Crystal & Case & Method & Remark & Areal density of contacts from the film's Al to the electrode's Pt [per nm²] & Shortest length of contacts from the film's Al to the electrode's Pt [Å] & Mean length of contacts from the film's Al to the electrode's Pt [Å] \\
\hline
a shorted capacitor of wurtzite AlN (0001) between Pt(111) electrodes & 8 cation planes thick, fcc Pt strained to fit the film, single domain, with 1/3 O added for each outermost cation at its top interface, polarized away from the top interface, at the interface that the polarization points toward & r2SCAN+rVV10 & not checked against measurements; an electrode reconstructed; an interface reacted & 16.0 & 2.50 & 2.61 \\